compound  system  functional  remark  lattice thermal conductivity κ_L at 200 K [W/(m·K)]  lattice thermal conductivity κ_L at 400 K [W/(m·K)]  lattice thermal conductivity κ_L at 600 K [W/(m·K)]
zinc-blende gallium arsenide  Pt interstitial defect, 1 × 10²⁰ neutral defects per cubic centimeter  HSE06 (partly with r²SCAN force constants) + T-matrix and Boltzmann transport  the same calculation in r2SCAN missed its lab check; rough, as an atom is too loosely held to be harmonic  22.8  15.0  11.3